At the DFT (r2SCAN) level, NbTi₂VS₈ (No. 10) (remark: doubtful) shows a volume per atom of 19.0 Å³/atom.

According to PET-OMat-S (machine-learned potential), Os2FeSn (Fm-3m) has a longitudinal wave speed cL in a polycrystal of 4.648 km/s, a shear sound speed (polycrystalline) of 2.263 km/s and a Debye temperature from elastic constants of 304.8 K.

According to PBEsol+D3, ordered Mg₀.₂Zn₀.₈S₀.₈Se₀.₂ (No. 160) (biaxial ε∥ = +1.5%, (101̄0) plane) has a conduction-band effective mass of 0.17 m0.

At the DFT (PBEsol) level, MnCo (No. 187) (under uniaxial strain of -1.5% in the [0001] direction) shows a volume per atom of 9.9 Å³/atom.

According to PET-OMat-S (machine-learned potential), LiNi₄Au₂Cd (No. 47) has a GH of 32.08 GPa and a Hill-averaged Young's modulus of 87.96 GPa.

At the PET-OMAD-S+D3(BJ) (machine-learned potential) level, K₄InTaCl₁₂ (No. 166) (biaxial ε∥ = -1.5%, (0001) plane) shows a strain energy per atom of 1.420 meV atom⁻¹ and a direction-averaged in-plane stress σip (positive for tension) of -0.625 GPa.

According to PET-OMat-S (machine-learned potential), MnVP₂ (No. 164) has a GH of 92.42 GPa, a Hill-averaged Young's modulus of 228.9 GPa, an elastic stiffness constant C11 of 189.4 GPa, an elastic stiffness constant C12 of 72.73 GPa, an elastic stiffness constant C13 of 157.1 GPa and an elastic stiffness constant C33 of 331.7 GPa.

At the non-SCC DFTB (tight binding) level, SiO₂ (silicon(IV) oxide) (No. 181) (under uniaxial strain of +0.5% in the [112̄0] direction) shows a strain energy per atom of 0.125 meV atom⁻¹ and a uniaxial normal stress (compression negative) of 0.624 GPa.